amorphous InGaZnO4 (cooled at 3 K/ps), O atom (bonded to 1 In, 1 Ga and 1 Zn; 2.71 Å from the defect) at an O vacancy holding one H (charge -1; as H on metal; the missing O was bonded to 1 In, 1 Ga and 2 Zn; nearest metals Zn at 1.6 Å, Zn at 1.9 Å, Ga at 2.2 Å, In at 2.6 Å and Ga at 3.0 Å) / HSE06 on r2SCAN geometries (remark: such values missed their lab check; a learned potential made the glass; metals trap two of the electrons, and in HSE06 such forms are almost never as stable as charge +1) / ¹⁷O quadrupole coupling C_Q (eQV_zz/h): 4.48 MHz